Al-terminated C2/m CuAl(001) roughened by 0.5 monolayer of its own atoms on random lattice sites, mean of 2 samples, cut with its top layer 0.22 Å above the next (Al) layer, termination variant 1, 146 Å² surface cell, cell with β = 125° | r2SCAN meta-GGA (remark: not checked against measurements; the bare face reconstructs in this cell) | fraction of reflected electrons that keep their in-plane wavevector 0.27 | fraction of electrons reflected into another band 0.60
MnP-type PtSi(010) with one C adatom per surface cell, surface unit cell of area 134 Å² | r2SCAN meta-GGA (remark: not checked against measurements) | fraction of reflected electrons that keep their in-plane wavevector 0.53 | fraction of electrons reflected into another band 0.40
bcc W(100) roughened by a half-monolayer strip of its own atoms between two straight steps, step spacing ≈ 12.7 Å, surface cell area 80 Å² | r2SCAN meta-GGA (remark: not checked against measurements; the bare face reconstructs in this cell) | fraction of reflected electrons that keep their in-plane wavevector 0.46 | fraction of electrons reflected into another band 0.44
H adatom on fcc Cu(100), one per surface cell, surface unit cell of area 102 Å² | r2SCAN meta-GGA (remark: not checked against measurements) | fraction of reflected electrons that keep their in-plane wavevector 0.81 | fraction of electrons reflected into another band 0.00
bcc Mo(100) with one surface Mo vacancy per cell, surface unit cell of area 159 Å² | r2SCAN meta-GGA (remark: not checked against measurements; the bare face reconstructs in this cell) | fraction of reflected electrons that keep their in-plane wavevector 0.64 | fraction of electrons reflected into another band 0.42
hcp Ru(0001) with 7.9 nm⁻² of H, randomly deposited and then annealed, 2-sample average, 101 Å² lateral cell | r2SCAN meta-GGA (remark: not checked against measurements) | fraction of reflected electrons that keep their in-plane wavevector 0.76 | fraction of electrons reflected into another band 0.24
CsCl-type RuSi(110) with one adsorbed N atom per cell, 96 Å² surface cell | r2SCAN meta-GGA (remark: not checked against measurements; a wider cell would probably scatter more) | fraction of reflected electrons that keep their in-plane wavevector 0.88 | fraction of electrons reflected into another band 0.20
Pd/Si-terminated Fe2P-type Pd2Si(0001) with one adsorbed N atom per cell, cut with its top layer 1.75 Å above the next (Pd/Si) layer, termination variant 1, 145 Å² surface cell | r2SCAN meta-GGA (remark: not checked against measurements) | fraction of reflected electrons that keep their in-plane wavevector 0.69 | fraction of electrons reflected into another band 0.29
RuAl(110) surface, CsCl prototype, beneath a thin SiOCH film quenched from the melt, film areal density 57×10¹⁴ cm⁻², averaged over 2 structural models, A = 101 Å² | r2SCAN meta-GGA (remark: not checked against measurements; a learned potential made the layer) | fraction of reflected electrons that keep their in-plane wavevector 0.56 | fraction of electrons reflected into another band 0.37
CsCl-type NiAl(110) with one adsorbed Ru atom per cell, 93 Å² surface cell | r2SCAN meta-GGA (remark: not checked against measurements; a lower electronic state was found but not used) | fraction of reflected electrons that keep their in-plane wavevector 0.61 | fraction of electrons reflected into another band 0.08
bcc W(100) under a thin melt-quenched SiC layer, layer of 44 atoms per nm², mean of 2 samples, 161 Å² surface cell | r2SCAN meta-GGA (remark: not checked against measurements; a learned potential made the layer; the bare face reconstructs in this cell) | fraction of reflected electrons that keep their in-plane wavevector 0.58 | fraction of electrons reflected into another band 0.29
(110)-oriented θ-CuAl₂ surface ending in a layer of Al and bearing a single Ti adatom in each cell, cut with its top layer 1.35 Å above the next (Al) layer, termination variant 1, 163 Å² surface cell | r2SCAN meta-GGA (remark: not checked against measurements) | fraction of reflected electrons that keep their in-plane wavevector 0.69 | fraction of electrons reflected into another band 0.29
D022 Al3Hf(112) under a thin melt-quenched SiO2 layer, film areal density 39×10¹⁴ cm⁻², averaged over 2 structural models, A = 116 Å² | r2SCAN meta-GGA (remark: not checked against measurements; a learned potential made the layer) | fraction of reflected electrons that keep their in-plane wavevector 0.45 | fraction of electrons reflected into another band 0.36
S adatom on fcc Rh(111), one per surface cell, surface unit cell of area 100 Å² | r2SCAN meta-GGA (remark: not checked against measurements) | fraction of reflected electrons that keep their in-plane wavevector 0.66 | fraction of electrons reflected into another band 0.40
fcc Al(100) with one adsorbed O atom per cell, 128 Å² surface cell | r2SCAN meta-GGA (remark: not checked against measurements) | fraction of reflected electrons that keep their in-plane wavevector 0.76 | fraction of electrons reflected into another band 0.03
Mo/Si-terminated A15 Mo3Si(100) with 15.7 O atoms per nm², deposited at random and annealed, 2-sample average, 95 Å² lateral cell | r2SCAN meta-GGA (remark: not checked against measurements) | fraction of reflected electrons that keep their in-plane wavevector 0.43 | fraction of electrons reflected into another band 0.61